DFT results

The (1 0 0) facet of Sr₂CuFeO₃S in P4/nmm, No. 129 (7.7 Å thick film) was studied in PBEsol+DMFT, where its largest screened d-shell local moment in the paramagnetic phase equals 4.699 Bohr magnetons and its largest equal-time local magnetic moment of any d shell equals 4.727 Bohr magnetons.

Within PBEsol+DMFT, Nb₂CrRuN₂ in P4mm, No. 99 is found to have a largest screened d-shell local moment in the paramagnetic phase of 1.012 Bohr magnetons, a largest equal-time local magnetic moment of any d shell of 2.223 Bohr magnetons and a mass enhancement m*/m of 1.695.

The (010) surface of TiPtSi2 in Pmn21 (11.1 Å film) was studied in PBEsol+DMFT, where its largest screened d-shell local moment in the paramagnetic phase equals 0.337 Bohr magnetons, its largest equal-time local magnetic moment of any d shell equals 1.651 Bohr magnetons and its mass enhancement m*/m equals 1.187.

Within PBEsol+DMFT, FeCo2PtNi4 in P4/mmm is found to have a largest screened d-shell local moment in the paramagnetic phase of 2.560 Bohr magnetons and a largest equal-time local magnetic moment of any d shell of 2.788 Bohr magnetons.